{"formula": "cobalt silicide CoSi2", "sg": "Fm-3m, No. 225", "case": "random distribution of Zn on the Co sublattice, 2.9 defects per 100 lattice sites, i.e. 9% of the Co sublattice", "xc": "GGA-PBEsol", "typical dNN(Zn–Zn) [Å]": 3.82, "typical separation of Zn from its nearest Co neighbour [Å]": 3.75, "typical separation of Zn from its nearest Si neighbour [Å]": 2.40, "typical dNN(Co–Co) [Å]": 3.76, "typical separation of Co from its nearest Si neighbour [Å]": 2.27, "typical dNN(Si–Si) [Å]": 2.61}